Calculated properties

[r2SCAN+rVV10] La4C2Cl5 (Immm): elastic stiffness C44 = 15.9 GPa, elastic stiffness C55 = 20.5 GPa, elastic stiffness C66 = 31.4 GPa
[r2SCAN+U] CoMgGeO4 (Imma): cell volume per atom = 10.5 Å^3/atom
[r2SCAN] VCuLiO4 (Imma): hole effective mass along c = 2.3 m_e, b-axis hole mass mh,b = 3.2 m_e, effective hole mass parallel to a = 5.3 m_e
[r2SCAN+rVV10] NbAgRb2Te4 (Fddd): formation enthalpy = -0.77 eV atom⁻¹